HgWO4 (Cmcm) by HSE06 (remark: doubtful: two programs disagree under PBEsol) => relative energy vs. the I41/a polymorph 6.63 meV/atom